Simulation summary

## Zn-Sc-Os compound Zn$_{3}$Sc$_{2}$Os [P4/mmm], fixed Mg$_{3}$Sc$_{2}$Os cell
HSE06 hybrid DFT results
near-Fermi-level density of states (DOS, window half-width ≈ 0.2 eV): 0.354 states/eV per atom

## indium telluride (In$_{2}$Te) [C2/m], under biaxial strain of -3% in the (001) plane
r2SCAN meta-GGA results
near-Fermi-level density of states (DOS, window half-width ≈ 0.2 eV): 0.292 states/eV per atom

## hexagonal TaSi$_{2}$
r2SCAN meta-GGA results
near-Fermi-level density of states (DOS, window half-width ≈ 0.2 eV): 0.328 states/eV per atom

## aluminum telluride (AlTe) [Fm$\bar{3}$m]
rVV10 results
near-Fermi-level density of states (DOS, window half-width ≈ 0.2 eV): 0.477 states/eV per atom
mean Fermi speed: 9.246 10⁵ m/s

## tungsten silicide (W$_{3}$Si$_{4}$) [I4/mmm], sheared by +1.12% between the [110] and [001] axes
HSE06 hybrid DFT results
near-Fermi-level density of states (DOS, window half-width ≈ 0.2 eV): 0.160 states/eV per atom
total energy per atom referenced to zero strain: 1.264 meV/atom
shear component of the stress tensor: 2.643 GPa

## Zr-Ti-Pd-In compound Zr$_{2}$TiPd$_{2}$In$_{3}$ [Amm2]
optB86b-vdW results
near-Fermi-level density of states (DOS, window half-width ≈ 0.2 eV): 0.815 states/eV per atom
spin polarisation in the vicinity of the Fermi level: 6.20 %
largest local spin magnetic moment μ$_{spin}$: 0.323 μ_B

## hafnium indium nitride (Hf$_{2}$InN) [P6$_{3}$/mmc], under biaxial strain of +3% in the (11$\bar{2}$0) plane
GGA-PBEsol results
near-Fermi-level density of states (DOS, window half-width ≈ 0.2 eV): 0.369 states/eV per atom
total energy per atom referenced to zero strain: 27.59 meV/atom
direction-averaged in-plane stress σ$_{ip}$ (positive for tension): 8.512 GPa

## Mg-Y compound Mg$_{2}$Y [Fd$\bar{3}$m]
DFT-LDA results
near-Fermi-level density of states (DOS, window half-width ≈ 0.2 eV): 1.183 states/eV per atom

## Ta-Pd compound TaPd$_{2}$ [Immm], under biaxial strain of +2.4% in the (001) plane
r2SCAN meta-GGA results
remark: doubtful: the average over energy may be far from the value at the Fermi level itself, and can even change the other way
near-Fermi-level density of states (DOS, window half-width ≈ 0.2 eV): 0.582 states/eV per atom

## Ba-Mg-Ag compound BaMg$_{2}$Ag$_{4}$ [I4/mmm]
r2SCAN+rVV10 results
remark: doubtful
near-Fermi-level density of states (DOS, window half-width ≈ 0.2 eV): 0.303 states/eV per atom

## Ti-Nb-Ga compound TiNbGa$_{6}$ [P4/mmm], fixed TiNbAl$_{6}$ cell
GGA-PBEsol results
near-Fermi-level density of states (DOS, window half-width ≈ 0.2 eV): 0.264 states/eV per atom

## Ta-Nb-Ni compound TaNb$_{3}$Ni$_{2}$ [Amm2], under biaxial strain of -2.4% in the (100) plane
BEEF-vdW results
near-Fermi-level density of states (DOS, window half-width ≈ 0.2 eV): 0.863 states/eV per atom
total energy per atom referenced to zero strain: 7.748 meV/atom
direction-averaged in-plane stress σ$_{ip}$ (positive for tension): -2.758 GPa

## strontium silver nitride (Sr$_{4}$Ag$_{2}$N) [I4/mmm]
GGA-PBEsol results
near-Fermi-level density of states (DOS, window half-width ≈ 0.2 eV): 0.495 states/eV per atom
Voigt–Reuss–Hill shear modulus: 15.28 GPa
isotropic Young's modulus in the Voigt–Reuss–Hill (VRH) scheme: 39.84 GPa
C$_{11}$: 68.38 GPa
C$_{12}$: 12.23 GPa
C$_{13}$: 21.75 GPa

## PtSi$_{4}$C$_{4}$Sn [P3m1], under biaxial strain of +1.5% in the (11$\bar{2}$0) plane, other dimensions fixed
DFT-LDA results
near-Fermi-level density of states (DOS, window half-width ≈ 0.2 eV): 0.150 states/eV per atom

## lanthanum yttrium oxide (La$_{2}$YO$_{3}$) [P$\bar{3}$m1], under biaxial strain of +1.2% in the (0001) plane
WC results
near-Fermi-level density of states (DOS, window half-width ≈ 0.2 eV): 0.463 states/eV per atom

## titanium platinum silicide (Ti$_{3}$Pt$_{2}$Si) [P4/mmm], fixed Ti$_{3}$Pt$_{2}$Ga cell
HSEsol results
near-Fermi-level density of states (DOS, window half-width ≈ 0.2 eV): 0.599 states/eV per atom

## GeSe [Cmcm]
DFT-LDA results
near-Fermi-level density of states (DOS, window half-width ≈ 0.2 eV): 0.115 states/eV per atom

## Y-Ni compound YNi$_{2}$ [Fd$\bar{3}$m]
HSEsol results
near-Fermi-level density of states (DOS, window half-width ≈ 0.2 eV): 0.280 states/eV per atom

## LiMn$_{3}$S$_{4}$F$_{2}$ [P$\bar{3}$m1], +2% strain along [11$\bar{2}$0], no Poisson relaxation
r2SCAN meta-GGA results
near-Fermi-level density of states (DOS, window half-width ≈ 0.2 eV): 0.259 states/eV per atom
spin polarisation in the vicinity of the Fermi level: 97.81 %
largest local spin magnetic moment μ$_{spin}$: 4.159 μ_B

## Ta-Ni-Al compound TaNiAl$_{2}$ [P4/mmm]
mBEEF results
near-Fermi-level density of states (DOS, window half-width ≈ 0.2 eV): 0.428 states/eV per atom
mean Fermi speed: 4.426 10⁵ m/s

## TiNbSi$_{2}$As$_{2}$ [P4mm]
HISS results
near-Fermi-level density of states (DOS, window half-width ≈ 0.2 eV): 0.234 states/eV per atom

## Mo-Rh-Cu compound Mo$_{2}$RhCu [Pmmm], fixed Mo$_{2}$RhPt cell
GGA-PBEsol results
near-Fermi-level density of states (DOS, window half-width ≈ 0.2 eV): 0.692 states/eV per atom
mean Fermi speed: 4.405 10⁵ m/s
direction-averaged ω$_{p}$: 6.257 eV
orientationally averaged ρλ figure of merit: 7.718 10⁻¹⁶ Ω m²

## Sc-Ti-W compound ScTiW$_{4}$ [F$\bar{4}$3m]
r2SCAN+rVV10 results
near-Fermi-level density of states (DOS, window half-width ≈ 0.2 eV): 0.716 states/eV per atom

## Ti-Nb-Pt-Al compound TiNbPtAl$_{5}$ [Pmm2]
r2SCAN+rVV10 results
near-Fermi-level density of states (DOS, window half-width ≈ 0.2 eV): 0.455 states/eV per atom